Compound  Method  Remark  Adsorption energy from the free atom (negative if bound) [eV]
single Si adatom on the Au(100) surface  PBEsol  not checked against measurements  -5.538
adsorbed Na monomer on the p(2×2) buckled-dimer phase of clean Si(100)  HSE06+D3(BJ)//r²SCAN+rVV10  the same calculation in r2SCAN+rVV10 missed its lab check on metal adatoms; probably depends on the cell's size; D3's coefficients switch near this geometry  -2.271
single Sn adatom on the Pt(100) surface  PBEsol  the same calculation in r2SCAN+rVV10 missed its lab check on metal adatoms  -6.158
single Ti adatom on the Nb(100) surface  r²SCAN+rVV10  this method missed its lab check on metal adatoms; functionals disagree on its spin  -4.577
single Ni adatom on the Al(110) surface  PBEsol  the same calculation in r2SCAN+rVV10 missed its lab check on metal adatoms; the adatom is metastable, as it's lower once it enters or rearranges the surface  -5.904
adsorbed Ta monomer on compressively strained Cu(110) (1.5%, biaxial)  RPBE  the same calculation in r2SCAN+rVV10 missed its lab check on metal adatoms; the adatom is metastable, as it's lower once it enters or rearranges the surface; the adatom is partly embedded, or the surface buckles under it  -4.678
single indium atom on the ruthenium (0001) surface covered by a full monolayer of hydrogen at fcc hollow sites  r²SCAN+rVV10  this method missed its lab check on metal adatoms  -2.562
a single Os adatom on monolayer MoTe2  rev-vdW-DF2  the same calculation in r2SCAN+rVV10 missed its lab check on metal adatoms; the adatom is metastable, as it's lower once it enters or rearranges the surface  -3.016